crystal  system  theory  remark  result
hydroxylated m-HfO2(001), OH_br density = 7.6 nm⁻² (br = bridging)  reaction O-H* + Sn(NMe2)4 → O-Sn(NMe2)3* + HNMe2 (first ligand exchange), 1.06 nm² cell  RPBE//r2SCAN+rVV10  r2SCAN+rVV10 missed its lab check on barriers; a barrierless path may exist  overall reaction barrier, maximum energy rise from any state to a subsequent state, including product desorption 1.23 eV
amorphous Si3N4 with 4.3 NH2 and 4.3 NH per 100 Å² of surface  reaction NH2* + phenol → OPh* + NH3, 1.16 nm² cell, gas at 10 Pa  transition-state theory on r2SCAN+rVV10  this method missed its lab check on sticking probabilities; its edge-sharing tetrahedra may be unusually reactive; one patch of a glass that a learned potential made; the slab has a lower form; with estimated vibrations  activation energy for reaction out of the adsorbed state from the Arrhenius equation at 250 °C 1.25 eV; log10(A / s⁻¹) for the reaction from the adsorbed state at 250 °C 12.3; base-10 logarithm of the unimolecular rate constant from the adsorbed state in s⁻¹ at 250 °C 0.3; base-10 logarithm of the reverse rate coefficient in s⁻¹ at 250 °C -0.7; base-10 logarithm of the reactive sticking coefficient, 250 °C -7.7
H–I bond cleavage in adsorbed HI, leaving H* and I*, on tetragonal MoSi2(112) with Si termination  -  rev-vdW-DF2  not checked against measurements  surface reaction energy ΔE, each adsorbate in its own cell -1.78 eV
alpha-quartz silica  complex formed by O-site C and H at an interstitial site, charge +1, C1 symmetry, local vibrational mode: the only one, mainly a stretch of C-H  r²SCAN  -  H→D isotope shift of the defect's harmonic vibrational frequency -828.8 cm⁻¹; harmonic frequency ratio r = ω(H)/ω(D) for deuterium substitution of the defect's hydrogen 1.362; harmonic isotopic shift Δν relative to ¹²C on ¹³C labeling of the defect's C atom -9.0 cm⁻¹
InGaZnO4 with an amorphous structure  O atom (bonded to 3 In; 3.03 Å from the defect) at an O vacancy holding one H (charge -1; as H on metal; the missing O was bonded to 3 In and 1 Ga; nearest metals In at 2.1 Å, In at 2.3 Å, Ga at 2.4 Å, In at 2.6 Å and Ga at 3.7 Å)  LAK on r2SCAN geometries  such values missed their lab check; a learned potential made the glass; metals trap two of the electrons, and in HSE06 such forms are almost never as stable as charge +1  ¹⁷O C_Q 3.96 MHz
amorphous WO3 with an OH density of 4.1 nm⁻², as a model of native W oxide  reaction O-[C3H9Si]* + MoO2Cl2 → O-MoOCl2(O[C3H9Si])* at a full inhibitor layer of (dimethylamino)trimethylsilane (bound by SiMe3(NMe2) + H* → SiC3H9* + C2H7N; 2.7 per nm²), 1.46 nm² cell, gas at 10 Pa  transition-state theory on HSE06-D3(BJ)//r2SCAN+rVV10  not checked against measurements; one patch of a glass that a learned potential made; the product can fall back, so it assumes a further step that takes 1 s; with estimated vibrations  log10 of the net turnover frequency in s⁻¹ at 250 °C, neglecting competing reactions -15.5; log10 of the net turnover frequency in s⁻¹ at 400 °C, neglecting competing reactions -12.9; log10 of the net turnover frequency in s⁻¹ at 550 °C, neglecting competing reactions -13.0
reaction 2 Co(CO)3(NO)(g) + 9 AlH(CH3)2(g) → Co2Al9(s) + 2 HCN(g) + 8 CO(g) + 19/2 H2(g) + 14 CH3(g)  -  r2SCAN+rVV10//rev-vdW-DF2  this method missed its lab check, putting depositions too far uphill  electronic contribution to the reaction energy 23.74 eV; ΔG at 200 °C with each gas at 1 bar 8.75 eV; ΔG at 300 °C with each gas at 1 bar 6.11 eV; ΔG at 400 °C with each gas at 1 bar 3.48 eV
non-crystalline In–Ga–Zn oxide with [In]:[Ga]:[Zn] = 3:1:2  O atom (bonded to 2 Ga and 2 Zn at 1.87 to 2.14 Å), defect-free, quenched sample 5  HSE06 on r2SCAN geometries  such values missed their lab check; a learned potential made the glass  ¹⁷O C_Q 3.48 MHz